Calculated properties

At the ωB97X-D3(BJ) level, vapor-phase BCl3 addition to WOCl4 producing W(BCl2O)Cl5 shows a q(W) (Hirshfeld, reactant 1) of 0.69 e, a R_B–Cl (reacting bond in reactant 2) of 1.74 Å, a Mayer's bond order for the reacting boron-chlorine bond in the second-listed reactant of 1.33 and a boron partial charge in reactant 2 (Hirshfeld scheme) of 0.16 e.
At the ωB97X-D3(BJ) level, the gas-phase oxidative addition WCp2 + CH4 → WH(CH3)Cp2 shows a q(W) (Hirshfeld, reactant 1) of 0.20 e, a R_C–H (reacting bond in reactant 2) of 1.10 Å, a Mayer's bond order for the reacting carbon-hydrogen bond in the second-listed reactant of 1.00 and a carbon partial charge in reactant 2 (Hirshfeld scheme) of -0.17 e.
According to ωB97X-D3(BJ), the gas-phase oxidative addition WCp2 + H2O → WHCp2(OH) has a q(W) (Hirshfeld, reactant 1) of 0.20 e, a R_O–H (reacting bond in reactant 2) of 0.96 Å, a Mayer's bond order for the reacting oxygen-hydrogen bond in the second-listed reactant of 1.00 and an oxygen partial charge in reactant 2 (Hirshfeld scheme) of -0.33 e.
According to ωB97X-D3(BJ), vapor-phase NH3 addition to WO2Cl2 producing WO(NH2)(OH)Cl2 has a q(W) (Hirshfeld, reactant 1) of 0.78 e, a R_H–N (reacting bond in reactant 2) of 1.01 Å and a Mayer's bond order for the reacting hydrogen-nitrogen bond in the second-listed reactant of 1.00.
At the ωB97X-D3(BJ) level, vapor-phase HCl addition to WOF4 producing W(OH)ClF4 shows a q(W) (Hirshfeld, reactant 1) of 1.01 e, a R_H–Cl (reacting bond in reactant 2) of 1.28 Å and a Mayer's bond order for the reacting hydrogen-chlorine bond in the second-listed reactant of 0.99.
At the ωB97X-D3(BJ) level, the gas-phase addition WOF4 + NH3 → W(NH2)(OH)F4 shows a q(W) (Hirshfeld, reactant 1) of 1.01 e, a R_H–N (reacting bond in reactant 2) of 1.01 Å and a Mayer's bond order for the reacting hydrogen-nitrogen bond in the second-listed reactant of 1.00.
At the ωB97X-D3(BJ) level, the gas-phase addition WOCl4 + N2H4 → W(NH2NH)(OH)Cl4 shows a q(W) (Hirshfeld, reactant 1) of 0.69 e, a R_H–N (reacting bond in reactant 2) of 1.02 Å and a Mayer's bond order for the reacting hydrogen-nitrogen bond in the second-listed reactant of 0.99.